Calculated properties

| Formula | Symmetry | System | Functional | Remark | Harmonic wavenumber [cm⁻¹] |
|---|---|---|---|---|---|
| α-quartz SiO2 | P3221 | sulfur–boron complex (S_O–B_Si), charge +2, C1 symmetry, local vibrational mode: the 2nd highest of 2, mainly a stretch of O-B | HSE06 at r²SCAN's lattice | its lab check passed, but had no case like this; may lie within the host's longitudinal optical band | 1298 |